DFT results

With RPBE//r2SCAN+rVV10, we obtain for the etch step (*F)3(*O)2(*OH)HfF → the surface without it + HfF4(g) (HfF4 leaving; once the site has reacted with 4 HF) on HfO2(001) (monoclinic phase, bare surface) (in-plane supercell area: 1.06 nm2) (remark: not checked against measurements; it's only for a move to another site; the surface is metastable, as it has a lower form) a reaction energy to the adsorbed products, before desorption of -0.21 eV.

Calculations on Si-site Mg complexed with an O vacancy defect in quartz (silica) [No. 154] (defect charge +1, electron spin 1/2, point symmetry ~C1) with HSE06 hybrid DFT (remark: HSE06, which gave the structure, may spread the hole too far) yield a sum of Mg atomic spin populations of -0.01 electrons, a sum of O atomic spin populations of 1.02 electrons and a sum of Si atomic spin populations of -0.01 electrons.

With HSE06 on r2SCAN geometries, we obtain for an In atom (bonded to 6 O; 3.70 Å from the defect) at an O vacancy holding two H (charge +2; as one H on metal and a hydroxyl; the missing O was bonded to 2 In and 1 Ga; nearest metals Ga at 1.9 Å, In at 2.0 Å, In at 2.3 Å, Ga at 3.3 Å and Zn at 3.6 Å) in amorphous InGaZnO4 generated with a cooling rate of 3 K/ps (remark: such values missed their lab check, which had only other elements; a learned potential made the glass; the sign means little, as η is near 1) a C_Q (e²qQ/h) of ¹¹⁵In of -251 MHz.

Calculations on the reaction GaMe3 → GaMe2* + Me* (GaMe3 = trimethylgallium) on amorphous Al2O3 with 7.2×10¹⁴ OH/cm² (1.11 nm² periodic slab model) with rev-vdW-DF2//r2SCAN+rVV10 (remark: r2SCAN+rVV10 missed its lab check on barriers; includes a surface proton's move; one patch of a glass that a learned potential made; other bonds change too; the slab has a lower form) yield a barrier height measured from the adsorbed state of 1.58 eV.

With harmonic transition-state theory on r2SCAN+rVV10//rev-vdW-DF2, we obtain for SiO* dissociation to O* and Si* on the Mo(111) surface (remark: the same calculation in rev-vdW-DF2 missed its lab check on barriers) a decadic logarithm of the forward rate coefficient in s⁻¹ at 200 °C of 7.5, a decadic logarithm of the forward rate coefficient in s⁻¹ at 300 °C of 8.4, a decadic logarithm of the forward rate coefficient in s⁻¹ at 400 °C of 9.1, a 300 °C reverse rate constant per site at unit coverages, log10(k/s⁻¹) of 4.2 and a log10 of the reactive sticking coefficient at 300 °C of 0.0.

Calculations on N-site C complexed with the H interstitial in 2H-aluminum nitride (charge -1, spin 1/2, about Cs symmetry, nucleus: Al with 1 H at 1.80 Å, 3 N at 1.92 Å and 1 C at 1.96 Å, 1.8 Å from the atom with the most spin) with PBEsol on HSE06 geometries (remark: this charge is never the stable one; the isotropic part lacks core polarization) yield a ²⁷Al isotropic hyperfine coupling constant of 19.5 MHz and a ²⁷Al dipolar hyperfine coupling b (A∥ = a_iso + 2b) of 2.64 MHz.

With PBEsol + Boltzmann transport with a constant mean free path, we obtain for InTaS2 [No. 194] (DFT-r2SCAN optimised crystal structure) (remark: not checked against measurements; without dispersion, so weakly bound layers or chains may lie too far apart) a relative resistivity change in a transverse magnetic field (orbital effect, averaged over three axes, B times mean free path of 100 T nm) of 1.7 %, a relative resistivity change in a transverse magnetic field (orbital effect, averaged over three axes, B times mean free path of 1000 T nm) of 34 %, an orbital LMR at B × MFP = 100 T nm (mean of three axes) of 0.51 % and an orbital LMR at B × MFP = 1000 T nm (mean of three axes) of 8.6 %.

With r2SCAN meta-GGA, we obtain for O-site C in beta-gallium oxide [No. 12] (charge -1, at a 3-fold site of O, Cs symmetry, local vibrational mode: the highest of 2) (remark: its lab check passed, but had no case like this) a ¹²C→¹³C isotope shift of the harmonic frequency for the defect's C atom of -31.8 1/cm.

Calculations on a ferroelectric o-phase (Pca21) ZrO2 (111) layer between two grounded Ru (0001) contacts (6 cation planes thick, hcp Ru strained to fit the film, abrupt single-domain model, polarization counted from cubic fluorite, polarized from bottom to top, with one O vacancy in the outermost layer at the bottom interface, one per 46 Å², neutral cell, planes counted from the interface that the polarization points away from) with r2SCAN+rVV10 (remark: not checked against measurements) yield a cation–anion polar displacement along the film normal in cation plane 1 of 0.16 angstrom, a cation–anion polar displacement along the film normal in cation plane 2 of 0.19 angstrom, a cation–anion polar displacement along the film normal in cation plane 3 of 0.19 angstrom, a cation–anion polar displacement along the film normal in cation plane 4 of 0.19 angstrom, a cation–anion polar displacement along the film normal in cation plane 5 of 0.19 angstrom and a cation–anion polar displacement along the film normal in cation plane 6 of 0.24 angstrom.

Calculations on the reaction [C2F3O2]* + Ru(EtCp)2 → EtCp* + [C2F3O2]Ru(EtCp)* (Ru(EtCp)2 = bis(ethylcyclopentadienyl)ruthenium) at a full inhibitor layer of CF3COOH (bound by CF3COOH → C2O2F3* + ½ H2; 6.3 per nm²) on clean (0001) surface of ruthenium (1.57 nm² supercell, gas pressure 10 Pa) with transition-state theory on optB88-vdW//r2SCAN+rVV10 (remark: not checked against measurements; a structure isn't fully relaxed; a surface atom is drawn up, over an unknown barrier; from a constrained structure, not a true saddle; its electronic state is in doubt; with estimated vibrations) yield a common logarithm of the forward reaction rate coefficient (per second, from the adsorbed state) at 250 °C of -76.4.

With r2SCAN-D4/SMD//B3LYP-D4, we obtain for Si-Ge bond breaking by H2O in the water-solvated SiH2(OH)-Ge(SiH3)3 cluster model of SiGe (in neat water with 3 additional explicit waters, associative route) (remark: this method missed its lab check; ωB97M-V's barriers for Ge and SiGe are far above those from measured etch rates) a maximum Gibbs energy rise from the reactants or any minimum to a later transition state at 25 °C of 49.6 kJ/mol and a log10 of the per-bond transition state theory rate in s⁻¹ at 25 °C in pure H2O of 4.1.

With rev-vdW-DF2, we obtain for HCN(a) → CH(a) + N(a) on the Si-terminated (111) face of CoSi2 (remark: this method missed its lab check) a forward barrier Ea,fwd, referenced to the adsorbed reactant of 2.03 eV and a TS energy vs. gas-phase reactant of 0.67 eV.

With HSE06 hybrid DFT, we obtain for Ge-site Zr in zinc-blende Ge0.5Si0.5 [No. 216] (ordered host, charge-neutral defect with zirconium relaxed off-center) (remark: from a small supercell, whose images affect the defect strongly) a Zr–Si distance for the 3 nearest Si atoms among the neighbors of Zr and of its initial site of 2.54 angstrom, a Zr–Si bond-stretching force constant k (3 closest Si among the neighbours of Zr and of its original site) of 10.0 eV/Å², a Zr–Si distance (4th nearest Si among the neighbors of Zr and of its original site) of 2.87 angstrom and a k_stretch(Zr–Si) for the 4th closest Si to Zr among those adjacent to it or to its initial site of 3.4 eV/Å².

Calculations on the screw-oriented perfect dislocation in gallium antimonide [No. 216] (Burgers vector 1/2⟨110⟩, line along ⟨110⟩, core structure: shuffle set, in the middle of a six-membered ring, dipole array with cores 21 Å apart) with HSE06 on r2SCAN geometries (remark: not checked against measurements) yield a dislocation line energy (core + elastic) of 0.711 eV/Å.

With ωB97M(2)//PBE0-D3(BJ), we obtain for the gas-phase reaction TiCp2Cl2 + H2O → TiCp2Cl(OH) + HCl (remark: not checked against measurements; the barrier from the reactants' complex may be much higher) an enthalpy of activation at 298 K (one step, relative to separated reactants) of 90.5 kJ/mol.

Calculations on the band of the Si-Cl stretch of Cl bonded to Si (one mode per cell) at the reacting site after the step AsCl3(g) → AsCl2* + Cl* (at the two atoms of one dimer (bare Si and bare Si)) on otherwise chlorine-saturated 2×1 silicon (001) surface (slab model with a cell area of 2.4 nm²) with rev-vdW-DF2 (remark: the product may have lower forms) yield a mean bond distance of the stretching bonds of 2.073 angstrom.